Calculated properties

NaLaHf2O6 (space group Imm2) / HSE06@PBE / theoretical band gap: 5.9 eV
Sn2Pb3CGe4 (space group Imm2) / r2SCAN / volume: 28 Å³ per atom
HfMoSe₂Te₂ (space group P2/m) / rVV10 / magnetic moment: 0.1 μB per atom
TaNbO₅ (space group P2/m), -1.2% biaxial strain in the (001) plane / r2SCAN / longest distance from O to its first shell of neighbours: 1.919 Å / strain normal to the (001) plane: 0.942 %